First-principles data

compound	space group	case	functional	remark	result
Hf2V2CN3	Cmmm	-	PBEsol+DMFT	-	largest lasting moment of a d shell in the paramagnet 0.536 μB; largest instantaneous moment of a d shell 1.838 μB; mass enhancement of the quasiparticles 1.650
K2PtF4Cl2	I4/mmm	-	TPSS	doubtful	hole mass (harmonic mean over directions) 2.205 m_e
spinel MgV2O4	Fd-3m, cubic	[001] axis strained uniaxially by +0.8%	r2SCAN	not the ground state; doubtful: the result may have an error that comes from the set-up or the analysis	lowest optical phonon at the zone centre (negative if imaginary) -1409 cm⁻¹
Mg2ScCu	P4mm, tetragonal	-	PET-OMat-S (machine-learned potential)	-	lowest optical phonon at the zone centre (negative if imaginary) 140.9 cm⁻¹